- Cr2Rh2C, slab model of the (10-11) surface, about 9 Å thick (on the ordered crystal's own axes): DFT-r2SCAN (remark: doubtful) computed band-gap energy 0.0 eV
- BaSr2Lu4O9 (R3, No. 146): DFT-PBEsol E_form -3.3 eV per atom
- LiO2Cl (P42/ncm), sheet, 2 layers: DFT (LDA) ionization potential (IP) 4.9 eV
- BaPdTe (I41md): DFT-r2SCAN average volume per atom 30 Å^3/atom